r2SCAN meta-GGA predicts that Fe$_{8}$Co$_{3}$ in C2/m, no. 12 has a mean atomic volume of 11 Å³ per atom. r2SCAN meta-GGA predicts that the (0001) D019 Fe$_{3}$Sn surface in P6$_{3}$/mmc, no. 194 has a surface energy σ of 1.5 J m⁻². r2SCAN+rVV10 predicts that the (10-14) surface of LiSbTe2 in R-3m has a surface energy σ of 0.3 J m⁻². Boltzmann equation in r2SCAN+U predicts that LiV$_{4}$O$_{10}$ in P1, no. 1 has an off-diagonal share of the phonon thermal conductivity at 300 K in an r2SCAN+U BTE calculation of 28.83 % and a mean phonon Γ/ω (r2SCAN+U, 300 K) of 6.4 %. r2SCAN meta-GGA gives Hf$_{2}$GeAs$_{3}$ in P$\bar{4}$m2, no. 115 (wavelength: 633, thickness: 10) a b* of -3, a C* (CIE L*C*h) of 3, an α$_{sol}$ (flat surface) of 47 %, a luminous transmittance in daylight (10 nm film) of 26 %, a width of the photon-energy range with indefinite permittivity of 0.00 eV and a reflectance difference between polarizations at 633 nm of 4 points. AMSET without the carriers' screening of phonons (r2SCAN's bands fitted to HSE06's, with spin-orbit coupling) gives ordered Mg$_{0.5}$Hg$_{0.5}$Se$_{0.5}$S$_{0.5}$ in P3m1, no. 156 (temperature: 900, bands: hse06, carriers: electrons, doping: 19) an AMSET electron drift mobility at T = 900 K of 47 cm²/Vs, an AMSET-calculated n-type mobility at 900 K along the axis with the second-highest mobility of 50 cm²/Vs, a relative contribution of polar optical phonons to electron scattering in the pure crystal at 900 K of 96 %, an intrinsic electron–polar-phonon scattering rate at 900 K of 206.9 per ps, an AMSET carrier mobility at an n-type doping level of 10¹⁹ cm⁻³ and T = 900 K of 42 cm²/Vs and an electrical conductivity σ calculated with AMSET for 10¹⁹ cm⁻³ electron doping at 900 K of 67 S/cm. HSE06 hybrid DFT predicts that rhombohedral lanthanum aluminate in R$\bar{3}$c, no. 167 has a phonon thermal conductivity in the direction of highest conductivity at 300 K from HSE06 Boltzmann transport calculations of 10.80 W/(m K). r2SCAN+rVV10 gives LaRhGa$_{4}$ in Cmcm, no. 63 a modulus of elasticity in shear of 47 GPa and a Young's modulus of 122 GPa. r2SCAN meta-GGA predicts that cadmium diarsenide in I4$_{1}$22, no. 98 has a r2SCAN electron-phonon coupling constant λ at a doping of 0.1 holes per atom of 1.22, a r2SCAN logarithmically averaged phonon energy ħω_log at a doping of 0.1 holes per atom of 7.8 meV, an anisotropic T$_{c}$ at a doping of 0.1 holes per atom (r2SCAN) of 8.7 K and a superconducting T$_{c}$ at 0.1 holes/atom (r2SCAN) of 8.5 K. DFT (PBEsol) gives La$_{2}$ON in R$\bar{3}$m, no. 166 an E$_{f}$ of -2.2 eV/atom. HSE06 hybrid DFT predicts that SrAlGeF in P4/nmm, no. 129 (remark: without scattering by electrons; metallic, and in good metals electrons carry most of the heat; the lattice part leaves out scattering by electrons, so may be too high) has a HSE06 lattice thermal conductivity in the a direction at 300 K from the phonon BTE of 7.02 W/(m K), a lattice contribution to the thermal conductivity along b at 300 K (Boltzmann transport, HSE06 hybrid functional) of 7.02 W/(m K), a phonon thermal conductivity along c at 300 K from Boltzmann transport calculations with the HSE06 hybrid functional of 2.66 W/(m K), an isotropic average of κ$_{l}$ at 300 K in the absence of isotopic disorder (HSE06 Boltzmann transport calculation) of 5.63 W/(m K) and a phonon thermal conductivity in the direction of highest conductivity at 300 K from HSE06 Boltzmann transport calculations of 7.02 W/(m K). r2SCAN+rVV10 predicts that a (10$\bar{1}$0) slab of hibonite (calcium hexaaluminate) has an ionization potential (IP) of 5.8 eV. r2SCAN+rVV10 predicts that RbAg2Te2 in I4/mmm has a mean atomic volume of 30 Å³ per atom. r2SCAN meta-GGA gives C15 LaNi2 in Fd-3m an incompressibility of 110 GPa. r2SCAN+rVV10 predicts that Sr$_{2}$Ga in Pnma, no. 62 has an E$_{f}$ of -0.3 eV/atom. r2SCAN+rVV10 predicts that Ag$_{2}$SnSe$_{2}$S in Cmc2$_{1}$, no. 36 has a m$_{e}$* of 0.08 m_e. r2SCAN meta-GGA gives TiTcSn$_{4}$ in I422, no. 97 a ρ of 8.30 g/cc, an energy above the convex hull of competing phases of 53 meV atom⁻¹, an E$_{coh}$ of 4.14 eV/atom and a density of states at the Fermi energy of 0.44 per eV per atom. r2SCAN meta-GGA gives LiSrAs in Pnma a modulus of elasticity in shear of 29 GPa and a Young's modulus of 71 GPa. r2SCAN meta-GGA predicts that wurtzite-stannite Cu$_{2}$FeSiSe$_{4}$ has an incompressibility of 70 GPa. r2SCAN meta-GGA gives Tb$_{6}$As$_{5}$ in C2/m, no. 12 a Drude plasma frequency calculated with r2SCAN of 2.49 eV, an electrical resistivity of a square nanowire 8 nm wide at 300 K (r2SCAN) of 65.1 μΩ·cm, a Ziman resistivity ρ$_{e}$-ph at T = 77 K (r²SCAN) of 4.51 μΩ·cm, an electron transport lifetime τ$_{tr}$ at 300 K (Drude model, r2SCAN) of 28.4 fs, a r2SCAN phonon-limited TCR at 300 K of 0.358 % per K and a ρ$_{max}$/ρ$_{min}$ over crystal directions of 1.21. r2SCAN meta-GGA gives CuCd$_{2}$ in Fddd, no. 70 a ρ of 8.89 g/cc, an energy above the convex hull of competing phases of 16 meV atom⁻¹, an E$_{coh}$ of 2.00 eV/atom and a density of states at the Fermi energy of 0.23 per eV per atom. G0W0@r2SCAN gives AgZnInSe$_{3}$ in Cm, no. 8 (start: r²SCAN, carriers: holes) (remark: or more) a one-shot GW effective mass of holes in the heaviest direction of 50 m_e. derived from AMSET without the carriers' screening of phonons (r2SCAN's bands fitted to HSE06's, with spin-orbit coupling), and from the phonons' Boltzmann equation (r2SCAN+rVV10) gives HgZn3Se4 in Pmn21 a peak n-type ZT at 900 K with the lattice thermal conductivity scaled from 300 K of 0.396. r2SCAN meta-GGA predicts that LiCu$_{6}$ in R$\bar{3}$, no. 148 has a lowest principal value of ρ$_{e}$-ph at 300 K from r2SCAN with any correction for spin-orbit interaction of 3.03 μΩ·cm. r2SCAN+U gives Y$_{3}$MoO$_{7}$ in C222$_{1}$, no. 20 a calculated E$_{gap}$ of 1.1 eV. Boltzmann equation in the hybrid HSE06 predicts that Ca$_{3}$MoN$_{4}$ in Pmn2$_{1}$, no. 31 (temperature: 300) has a HSE06-BTE ⟨κ$_{l}$⟩ at 300 K of 9.77 W/(m K), a smallest eigenvalue of κ$_{lat}$ (HSE06, phonon BTE, T = 300 K) of 7.16 W/(m K), a κ$_{L}$,max/κ$_{L}$,min at 300 K (HSE06, BTE) of 1.74, an average phonon linewidth as a percentage of frequency at 300 K from a BTE calculation at the HSE06 level of 1.68 % and a relative weight of the Wigner coherence term in κ$_{lat}$ at 300 K (BTE with the HSE06 hybrid functional) of 3.43 %. r2SCAN meta-GGA gives TaIBr$_{4}$ in P$\bar{1}$, no. 2 a magnetic moment of 0.0 Bohr magnetons per atom. TASK gives LiGe$_{3}$SbSe$_{5}$ in R3m, no. 160 a calculated E$_{gap}$ of 1.2 eV. r2SCAN meta-GGA predicts that strontium orthostannate in Imma, no. 74 has a mean atomic volume of 17 Å³ per atom. the Boltzmann equation for a metal (on r2SCAN's electron-phonon coupling, with PBEsol's spin-orbit correction) predicts that ThRu in Cmcm has an electronic mean free path ℓ at T = 300 K from r²SCAN, with any spin–orbit coupling correction included of 4.5 nm, a resistivity due to phonon scattering at 300 K, calculated with the r2SCAN functional and any correction for spin-orbit interaction of 41.41 μΩ·cm, a r2SCAN resistivity of a square wire of width 8 nm at 300 K, including any spin-orbit correction of 45.6 μΩ·cm, a Drude relaxation time at 300 K of 8.94 fs, a r2SCAN electrical resistivity anisotropy ratio (max/min, including any SOC correction) of 3.60 and a lowest principal value of ρ$_{e}$-ph at 300 K from r2SCAN with any correction for spin-orbit interaction of 30.93 μΩ·cm. ensemble Monte Carlo (on r2SCAN's valleys corrected by HSE06) gives chalcopyrite AgAlSe2 in I-42d a percentage fall in electron velocity from its maximum on doubling the field of 30 %, a maximum of the electron velocity–field curve of 2.00 10⁷ cm/s, a field E at which electron v$_{d}$ reaches 90% of v$_{max}$ of 30 kV/cm, a MC-simulated electron mobility μ$_{n}$ along the applied field of 800 cm²/Vs, a field E$_{peak}$ of maximum electron drift velocity of 39 kV/cm and an electron ⟨E⟩ at 100 kV/cm of 0.969 eV. r2SCAN meta-GGA predicts that Ni4Ge3Si in P21/m has a ρ of 7.71 g/cc, an energy above the convex hull of competing phases of 21 meV atom⁻¹, an E$_{coh}$ of 4.67 eV/atom and a density of states at the Fermi energy of 0.27 per eV per atom.